Computed values

CdSr3CaO5 (Cm) / PBEsol+D3 (remark: doubtful: it includes the strain energy of another functional's geometry) / ΔHf: -2.69 eV atom⁻¹
Cu2NiLa (R3m, #160) / r²SCAN / ΔHf: -0.19 eV atom⁻¹
AgPtSc (P4/nmm, #129) / TM (remark: doubtful: it includes the strain energy of another functional's geometry) / ΔHf: -0.63 eV atom⁻¹
PbAtI (Cm, #8) / r2SCAN+rVV10 / ΔHf: -0.92 eV atom⁻¹
PtRh2 (I4/mmm, #139) / r2SCAN+SOC / ΔHf: -0.02 eV atom⁻¹
Ga2ZnPoTe3 (Cm, #8) / LDA (remark: doubtful: it includes the strain energy of another functional's geometry) / ΔHf: -0.22 eV atom⁻¹
Hf3ZrPt4Ga2Bi2 (C2) / r²SCAN / ΔHf: -0.94 eV atom⁻¹
ScSbSe3 (R3m, #160) / LDA / ΔHf: -0.98 eV atom⁻¹